[CCSD(T)//ωB97X-D3(BJ)] gas-phase dissociative electron attachment e⁻ + AsCl2(SMe) → AsCl2 + SMe⁻ (remark: not checked against measurements): thermochemical threshold E_th(0 K) = 0.69 eV
[DFT-r2SCAN] volume diffusion of Co in fcc Cu (remark: this method missed its lab check): excess energy of Co on a substitutional site over the most favorable Co configuration there = 0.00 eV, energy of the Co_Cu–V_Cu pair relative to the most stable Co state there = 1.15 eV
[rev-vdW-DF2] Sr (single atom) / free-standing pristine 1L 1H-NbS2, transition state for permeation through the layer: atom-to-midplane distance of the sheet = 0.55 Å, Sr Bader charge = 1.35 e, μ_Sr (Hirshfeld) = 0.00 Bohr magnetons, total spin moment of the cell = 0 Bohr magnetons, r_min(Sr–S) = 2.67 Å, r_min(Sr–Nb) = 3.21 Å
[transition-state theory on ωB97M-V//PBE0-D3(BJ)] gas-phase reaction Sc(OiPr)3 → Sc(OH)(OiPr)2 + propene (remark: not checked against measurements): log10 of the first-order rate coefficient at the high-pressure limit, in s⁻¹, at 200 °C = -17.5, log10 of the first-order rate coefficient at the high-pressure limit, in s⁻¹, at 300 °C = -12.1, log10 of the first-order rate coefficient at the high-pressure limit, in s⁻¹, at 400 °C = -8.4
[PBEsol + transition-state theory with r²SCAN vibrations] tetragonal Al3Ta (No. 139), point defect Vac_Al, D0₂₂ phase (remark: the same calculation in r2SCAN missed its lab check on diffusion in compounds): log10(D_defect,c / cm² s⁻¹) at 300 °C = -12.2
[ωB97M-V//ωB97X-D3(BJ)] the gas-phase dissociation MoFCl4 → MoFCl3 + Cl (remark: not checked against measurements): BDE(0 K) = 1.93 eV
[optB88-vdW//rev-vdW-DF2] reaction B2* → 2 B* on Si-terminated MnP-type RhSi(011) (axes b < a < c) (remark: the same calculation in rev-vdW-DF2 missed its lab check; the saddle has no imaginary mode on a rigid slab): intrinsic activation energy of the surface step, from the adsorbed reactant = 1.31 eV
[DFT-r2SCAN] Mo2OsB2 (Pnnm), axes c < a < b: unit cell dimension a = 7.538 Å, unit cell dimension b = 9.604 Å, unit cell dimension c = 3.065 Å
[PBEsol ΔSCF on HSE06 geometries] ZrO2/SiO2/Si(001), mean line of the regular Si atoms inside the amorphous SiO2 on the channel's upper face in a stack (remark: one small model of the interface; the frozen core made Si's shifts 12% too large in test molecules; includes this model's interface dipole): ΔBE(Si 2p) vs. the mean in the Si interior = 3.41 eV
[r²SCAN+rVV10] (10-10)-oriented GaN with one Ga–NH2 bond per surface Ga and one N–H bond per surface N, etch step *Ga + *NH2 + HBr(g) → *Ga-Br + NH3(g) (HBr turning NH2 into NH3), simulation cell of 0.99 nm²: dipole moment change Δμ_z per cell (z pointing out of the surface, after minus before the step, any volatile product removed) = -0.23 e Å
[DFT-HSE06] CsCl-type LuPd (No. 221) (remark: not checked against measurements): total Fermi surface area, summed over both spins = 36.4 Å⁻², v_F (Fermi-surface average) = 10.0 ×10⁵ m/s, Fermi-level DOS per atom = 0.459 states/(eV atom)
[r²SCAN + Boltzmann transport] breithauptite (NiSb) (No. 194) (remark: this method missed its lab check): phonon-limited electrical resistivity along a at 373 K = 9.84 uOhm cm, phonon-limited electrical resistivity along c at 373 K = 12.7 uOhm cm, directionally averaged electron-phonon resistivity at 373 K = 10.6 uOhm cm
[DFT-HSE06] cubic In2O3, Br interstitial migration, path: the lowest for long-range travel, charge +1 (remark: not checked against measurements): diffusion energy barrier = 1.19 eV
[ωB97M-V//ωB97X-D3(BJ)] gaseous iPr, name: isopropyl radical: proportion of C 2p character in the vertically ionised molecular orbital = 80 %, proportion of H 1s character in the vertically ionised molecular orbital = 19 %, root-mean-square (RMS) radius of the orbital from which the electron is removed in vertical ionization = 1.5 Å
[transition-state theory on rev-vdW-DF2//r²SCAN+rVV10] bare InAs(110) surface, reaction Al(CH3)3(g) → Al(CH3)2* + CH3* (dissociative adsorption; Al(CH3)2 goes to the As atom and CH3 to the In atom) at two bonded surface atoms (bare In and bare As), A = 1.57 nm² per surface cell (remark: r2SCAN+rVV10 missed its lab check on barriers): log10 r (r in s⁻¹ per free site), from the gas phase at 1 Torr and 400 °C = 2.7, log10 r (r in s⁻¹ per free site), from the gas phase at 1 Torr and 550 °C = 2.3, log10 r (r in s⁻¹ per free site), from the gas phase at 1 Torr and 700 °C = 2.0, common logarithm of the rate constant in s⁻¹ for the adsorbed reactant to cross the barrier at 400 °C = 8.8, common logarithm of the rate constant in s⁻¹ for the adsorbed reactant to cross the barrier at 550 °C = 9.6, common logarithm of the rate constant in s⁻¹ for the adsorbed reactant to cross the barrier at 700 °C = 10.1
[PBEsol ΔSCF on r²SCAN+rVV10 geometries] clean amorphous Al2O3 surface, surface O atom (bonded to 3 Al; 1.3 Å below the surface's top heavy atom; one of 8 alike) (remark: one small patch, and a learned potential made the glass): O 1s ionization potential (IP, relative to vacuum, aligned to one experimental line) = 537.56 eV, O 1s CLS relative to the substrate component = 0.67 eV
[HSE06 on r²SCAN geometries] amorphous In-Ga-Zn oxide (In:Ga:Zn = 2:1:2), O atom (neighbours Ga at 1.81 Å (which has 4 O), In at 2.11 Å (5 O), In at 2.16 Å (5 O); 2.63 Å from the defect) at interstitial H (charge -1; as H on metal; nearest metals In at 1.8 Å, In at 2.0 Å, In at 3.0 Å, Ga at 3.0 Å and Zn at 3.2 Å) (remark: such values missed their lab check; a learned potential made the glass; usually not the lowest form at this charge): ¹⁷O quadrupolar coupling constant C_Q = 4.41 MHz, η (EFG) = 0.47
[ωB97X-D3(BJ)] gaseous Ti(C5Me5)(OMe)3, name: trimethoxo(pentamethylcyclopentadienyl)titanium: Ti partial atomic charge (Hirshfeld) = 0.49 e, Hirshfeld charge on the pentamethylcyclopentadienyl ligand = 0.07 e, min. Hirshfeld charge, single OCH3 ligand = -0.20 e, maximum Hirshfeld charge among the OMe ligands = -0.17 e
[r²SCAN+rVV10] an SnS-type monolayer of SnSe, at -2% biaxial strain, relaxed from a polar start (remark: not checked against measurements): valence band maximum relative to the vacuum above (at 0.78 of the way from Γ to X) = -4.469 eV, CB edge position (0.80 of the way from the zone centre to Y) vs. top vacuum level = -3.252 eV
[r²SCAN+rVV10] tetragonal (P42/nmc) Hf0.5Zr0.5O2 doped with 6.25 at.% Sn (cation basis), epitaxially strained to the (001) plane of the polar phase at -2% biaxial strain, in its own lowest-energy orientation, single Hf15Zr15Sn2O64 SQS (remark: not checked against measurements; the tetragonal cell is distorted, and is tetragonal only on average): calculated band gap (counting any defect levels) = 4.61 eV
[r²SCAN + T-matrix and Boltzmann transport] 3C-SiC (F-43m), Sr on Si's site, charge +2, 2 unpaired electrons, no free-carrier scattering, 1e20 defects/cm³ (remark: this method missed its lab check on dopants that give free carriers; leaves out scattering by the defect's spin or reorientation; may not be converged in the phonon mesh): LTC at room temperature with the defect modelled solely by its mass difference ΔM = 242 W/(m K)
[transition-state theory with Eckart tunneling on ωB97M-V//ωB97X-D3(BJ) (ωB97X-V for some structures)] gas-phase oxidative addition MoCp(CO)(NO) + HCl → MoHCpCl(CO)(NO) (remark: this method missed its lab check on rates; in ωB97M-V at 300 °C it's limited by collisions, so only an upper bound; overstated, as the saddle lies below the reactants; may be far slower at low pressure): log₁₀[k_∞(100 °C)/(cm³ molec⁻¹ s⁻¹)] = -9.4, log₁₀[k_∞(200 °C)/(cm³ molec⁻¹ s⁻¹)] = -9.4, log₁₀[k_∞(300 °C)/(cm³ molec⁻¹ s⁻¹)] = -9.3, log₁₀[k_∞(400 °C)/(cm³ molec⁻¹ s⁻¹)] = -9.3
[r²SCAN+rVV10] clean (110) facet of Mo, reaction CF3C2H4SH → C3H4F3S* + H* (by S-H scission), A = 1.12 nm² per cell: d_TS(S–H) of the bond cleaved in the reaction = 1.42 Å, lower bound on the saddle-point imaginary frequency = 45 cm⁻¹, ΔZPE‡ relative to the separated reactants = -0.01 eV
[rev-vdW-DF2//r²SCAN+rVV10] reconstruction of the F-bearing fluorinated (10-10) face of hexagonal wurtzite ZnO, after HF adsorption (1.5 molecules nm⁻²), removal of one surface atom as ZnF2(g), surface area of 1.34 nm² per cell (remark: not checked against measurements; a rebuilt layer, which a real surface needn't reach; an upper bound): removal energy of the most easily removed site found, with surface species providing any ligands = 2.44 eV
[PBE0-D3(BJ)/SMD//B3LYP-D4 with 12 explicit outer waters] the aqueous half-reaction [MoOCl(OH)3(H2O)]⁻ + H⁺ + e⁻ ⇌ [MoCl(OH)4(H2O)]⁻ (remark: the method's mean absolute error on like measurements is 0.19 V): standard reduction potential E° versus the standard hydrogen electrode = -0.21 V
[scalar-relativistic r²SCAN] isolated neutral Ta–Re atom pair, lowest-energy electronic state found: energy difference ΔE between the second-lowest and lowest electronic configurations found at a separation of 0.45 Å = 0.13 eV, energy difference ΔE between the second-lowest and lowest electronic configurations found at a separation of 0.5 Å = 0.27 eV, energy difference ΔE between the second-lowest and lowest electronic configurations found at a separation of 0.6 Å = 0.14 eV, energy difference ΔE between the second-lowest and lowest electronic configurations found at a separation of 0.7 Å = 0.06 eV, energy difference ΔE between the second-lowest and lowest electronic configurations found at a separation of 0.8 Å = 0.15 eV, energy difference ΔE between the second-lowest and lowest electronic configurations found at a separation of 0.9 Å = 0.19 eV
[scalar-relativistic r²SCAN] isolated neutral Na–K atom pair, lowest-lying state found, central collision (b = 0), energy in the centre-of-mass frame (remark: not checked against measurements): distance of closest approach r_0 at E = 1000 eV = 0.4011 Å, distance of closest approach r_0 at E = 3000 eV = 0.2428 Å
[ωB97M(2)//PBE0-D3(BJ)] the gas-phase reaction SiMe3(O2CH) → SiHMe3 + CO2 (remark: not checked against measurements): enthalpy of reaction at 298 K = 79.6 kJ/mol
[ωB97M-V//ωB97X-D3(BJ)] gas-phase dissociation PtMe2(cod)⁺ → PtMe(cod)⁺ + CH3, cod: 1,5-cyclooctadiene (remark: not checked against measurements): dissociation energy D_0 = 1.36 eV
[harmonic transition-state theory on r²SCAN+rVV10//rev-vdW-DF2] CH3NH_ad → CH3_ad + NH_ad on ZrSi2(021) (Si-term., c < a < b) (remark: the same calculation in rev-vdW-DF2 missed its lab check on barriers): log10 of the forward rate constant in s⁻¹ at 200 °C = -11.8, log10 of the forward rate constant in s⁻¹ at 300 °C = -7.3, log10 of the forward rate constant in s⁻¹ at 400 °C = -4.2, log₁₀(k_−1/s⁻¹), reverse step, per site with θ = 1 for each reacting adsorbate, T = 300 °C = -15.8
[optB88-vdW//rev-vdW-DF2] *ScCl2 → *ScCl + *Cl on the Al/Sc-terminated Al3Sc(111) facet (remark: this method puts whole depositions too far uphill): reaction energy E_rxn, non-interacting separate adsorbates = 0.89 eV
[DFT-HSE06] nitrogen vacancy near the Si4O5N2/Si(001) interface, layer: amorphous Si4O5N2, distance from interface 2: 1.0 Å, bonded atoms: 3 Si (remark: one site in one model; the defect moves or rebonds away from this site; this method missed its lab check): effective electron correlation energy, U_eff, of the defect in charge state 0 = 0.78 eV